{"formula": "AlN", "case": "Ti substitutional on Al paired with H at an interstitial site (Ti_Al–H_i), charge +1, spin 1/2, about Cs symmetry, nucleus: N with 3 Al at 1.88 to 1.89 Å and 1 Ti at 2.07 Å, 2.07 Å from the atom with the most spin", "xc": "DD-PBE0 on HSE06 geometries", "remark": "this charge is never the stable one", "¹⁴N Fermi contact hyperfine constant [MHz]": -3.09, "nitrogen-14 anisotropic hyperfine parameter (A∥ − a)/2 [MHz]": 1.47, "e²Qq/h (¹⁴N) [MHz]": 0.25, "spin density integrated over the atom's Voronoi cell [electrons]": 0.029}
{"formula": "wurtzite GaN", "sg": "P63mc", "case": "Mn on Ga's site next to a vacancy of Ga, charge +2, spin 5/2, about Cs symmetry, nucleus: N with 3 Ga at 1.93 to 1.94 Å, 5.13 Å from the atom with the most spin", "xc": "PBEsol on HSE06 geometries", "remark": "a state with opposed spins is lower; the ground state is unsure; not a gapped ground state in this method", "¹⁴N Fermi contact hyperfine constant [MHz]": 4.83, "nitrogen-14 anisotropic hyperfine parameter (A∥ − a)/2 [MHz]": 6.26, "e²Qq/h (¹⁴N) [MHz]": 2.98, "spin density integrated over the atom's Voronoi cell [electrons]": 0.717}
{"formula": "BN", "sg": "#216", "case": "S substitutional on N paired with H at an interstitial site (S_N–H_i), charge +1, spin 1/2, about Cs symmetry, nucleus: N with 1 H at 1.03 Å and 3 B at 1.53 to 1.54 Å, 2.37 Å from the atom with the most spin", "xc": "r2SCAN on HSE06 geometries", "remark": "this charge is never the stable one; in a test radical the isotropic part was over 25% off the all-electron value", "¹⁴N Fermi contact hyperfine constant [MHz]": 53.9, "nitrogen-14 anisotropic hyperfine parameter (A∥ − a)/2 [MHz]": 10.9}